{"compound": "Sn6AuPd8", "space_group": "#148", "system": "Pd-site Zn (12-fold site), 1 of 16 replaced", "method": "GGA-PBEsol", "DOS within ~0.4 eV of E_F [states/eV per atom]": 0.352}
{"compound": "Ru3Sc3BP2 (10-10)", "space_group": "#189", "system": "11.3 Å thick layer", "method": "r²SCAN", "electron work function [eV]": 3.65}
{"compound": "ReMoTaSe6", "system": "Se-site Br (next to 1 Mo and 2 Re) in a sheet, 1 of 18 replaced", "method": "r2SCAN+D3(BJ)", "remark": "doubtful", "ionisation energy [eV]": 4.49}
{"compound": "Ni4Rh5 (101)", "space_group": "#139", "system": "13.2 Å thick layer", "method": "HSE", "DOS within ~0.2 eV of E_F [states/eV per atom]": 0.385, "DOS spin polarization near E_F [%]": -37.54, "largest single-site spin moment (m_max) [μ_B]": 1.255}
{"compound": "MgZn3C4N8", "space_group": "R-3m", "method": "r²SCAN", "directionally averaged hole effective mass (harmonic mean) [m0]": 0.690, "mixing enthalpy with respect to R-3m MgCN2 and R-3m ZnCN2 [meV atom⁻¹]": 0.734}
{"compound": "AuKCl4", "space_group": "#14", "system": "neutral Au monovacancy (site 2 of 2), 24-atom simulation cell", "method": "r²SCAN", "net spin magnetisation per cell [μ_B]": 1.003, "largest single-site spin moment (m_max) [μ_B]": 0.394}
{"compound": "Mg2Ba2Sb2O", "space_group": "#194", "method": "HSE", "computed maximum bandgap in the neighbourhood of the Fermi energy [eV]": 1.405, "computed gap between the highest occupied and lowest unoccupied levels [eV]": 1.405}
{"compound": "Ag2CaSiSe4", "space_group": "#23", "method": "GGA-PBEsol", "average volume per atom [Å3/atom]": 23.3}
{"compound": "AgAu5 (010)", "space_group": "#65", "system": "12.4 Å thick layer", "method": "GGA-PBEsol", "surface energy per unit area [J/m²]": 1.16}
{"compound": "TaNiO4 (110)", "space_group": "#109", "system": "9.3 Å thick layer", "method": "r²SCAN", "ionisation energy [eV]": 7.69}
{"compound": "InFe2Ba3O9", "space_group": "#164", "system": "neutral Fe monovacancy, 30-atom simulation cell", "method": "GGA-PBEsol", "DOS within ~0.4 eV of E_F [states/eV per atom]": 0.503, "largest single-site spin moment (m_max) [μ_B]": 2.212}
{"compound": "Nb4TaSe4", "space_group": "#87", "method": "GGA-PBEsol", "heat of formation [eV/atom]": -0.75}
{"compound": "Ni7CoGe4", "space_group": "#6", "system": "neutral Ge monovacancy (site 2 of 4), 24-atom simulation cell", "method": "HISS", "DOS within ~0.4 eV of E_F [states/eV per atom]": 0.380}
{"compound": "AuPd7", "space_group": "#225", "method": "rev-vdW-DF2", "DOS within ~0.4 eV of E_F [states/eV per atom]": 1.528}
{"compound": "Nb3Te4", "space_group": "#176", "method": "BLYP", "DOS within ~0.4 eV of E_F [states/eV per atom]": 0.483}
{"compound": "cubic pyrochlore Nb2Ca2O7", "observed": "Nb2Ca2O7 (phase not stated): band gap 4.3 eV (powder)", "method": "HSE", "computed maximum bandgap in the neighbourhood of the Fermi energy [eV]": 2.916, "computed gap between the highest occupied and lowest unoccupied levels [eV]": 2.916}
{"compound": "H2VSeO5", "space_group": "#2", "method": "HSE06+D3(BJ)", "computed gap between the highest occupied and lowest unoccupied levels [eV]": 3.304, "largest single-site spin moment (m_max) [μ_B]": 0.817}
{"compound": "Ga2CaSr", "system": "(010) film, slab thickness of about 8 Å, indexed in the ordered cell, Ca atoms nearest the surface replaced with Mg", "method": "GGA-PBEsol", "computed energy band gap [eV]": 0.00}
{"compound": "WTi3Si8", "space_group": "#21", "system": "neutral Si monovacancy (next to 9 Si, 4 Ti and 1 W), 24-atom simulation cell", "method": "GGA-PBEsol", "DOS within ~0.4 eV of E_F [states/eV per atom]": 0.391}
{"compound": "Cd6Se5Te", "space_group": "#157", "method": "GGA-PBEsol", "Debye temperature derived from elastic moduli [K]": 176.3}
{"compound": "Sn2RuY", "space_group": "#63", "method": "r²SCAN", "DOS within ~0.2 eV of E_F [states/eV per atom]": 0.382}
{"compound": "Mg2SbAsSe6", "space_group": "#146", "method": "DFT-LDA", "heat of formation [eV/atom]": -0.46}
{"compound": "Ba2SrCl6", "space_group": "P-62m", "system": "S substituting for Cl (12-fold site), 8.33% S", "method": "TASK", "computed maximum bandgap in the neighbourhood of the Fermi energy [eV]": 4.077, "computed gap between the highest occupied and lowest unoccupied levels [eV]": 1.109}
{"compound": "SnAu3Mg2Sr3 (010)", "space_group": "#38", "system": "13.5 Å thick layer", "method": "WC", "DOS within ~0.2 eV of E_F [states/eV per atom]": 0.636}